We ran r2SCAN with spin–orbit coupling on Y$_{2}$Al in Pnma, #62 (r2SCAN structure, axes b < a < c) and found that its Sharvin conductance per unit area through the (111) plane is 0.288 ×10¹⁵ S/m².
We ran r2SCAN with spin–orbit coupling on LaRhZn in Pnma, #62 (r2SCAN structure, axes b < a < c) and found that its Sharvin conductance per unit area through the (111) plane is 0.363 ×10¹⁵ S/m².
We ran hybrid DFT (HSE06) on Cu2ScAl in Fm-3m (remark: not checked against measurements) and found that its Sharvin conductance per unit area through the (001) plane is 0.529 ×10¹⁵ S/m², its Sharvin conductance per unit area through the (110) plane is 0.552 ×10¹⁵ S/m², its Sharvin conductance per unit area through the (111) plane is 0.588 ×10¹⁵ S/m² and its ballistic conductance per area, mean over all planes is 0.560 ×10¹⁵ S/m².
When ZrRhGa in P$\bar{6}$2m, #189 (r2SCAN structure) is calculated with hybrid DFT (HSE06), the Sharvin conductance per unit area through the (0001) plane is 0.565 ×10¹⁵ S/m², the Sharvin conductance per unit area through the (10$\bar{1}$0) plane is 0.301 ×10¹⁵ S/m², the Sharvin conductance per unit area through the (11$\bar{2}$0) plane is 0.303 ×10¹⁵ S/m² and the Sharvin conductance per unit area through the (10$\bar{1}$1) plane is 0.528 ×10¹⁵ S/m².